Simulation summary

Calculations on an O atom (of a hydroxyl; neighbours Zn at 1.99 Å (which has 4 O), In at 2.32 Å (6 O); H at 0.962 Å; 0.96 Å from the defect) at interstitial H (charge -1; as a hydroxyl; nearest metals Zn at 2.5 Å, Ga at 2.7 Å, Ga at 2.8 Å, Zn at 2.8 Å and In at 2.9 Å) in amorphous InGaZnO4 generated with a cooling rate of 3 K/ps with LAK on r²SCAN geometries (remark: such values missed their lab check; a learned potential made the glass; metals trap two of the electrons, and in HSE06 such forms are almost never as stable as charge +1) yield a C_Q (e²qQ/h) of ¹⁷O of -7.32 MHz and an EFG asymmetry parameter η of 0.27.